DFT results

Task: estimate the PBEsol result for the (110) surface of tetragonal Zr2ScMg (space group P4mm) (11.1 Å film).
Answer: γ_surf 1.43 J m-2

Q: What does PBEsol give for the (001) surface of orthorhombic Al9NbTi2 (space group Immm) (11.5 Å film)?
A: The γ_surf is 1.99 J m-2.

Task: estimate the HSE06 result for the (100) surface of tetragonal MoCs2OCl5 (space group I4mm) (14.3 Å film).
Answer: theoretical band gap 2.62 eV

Task: estimate the PBEsol result for the (001) surface of orthorhombic SnZnSc (space group Pnma) (12.3 Å film).
Answer: vacuum work function 4.33 eV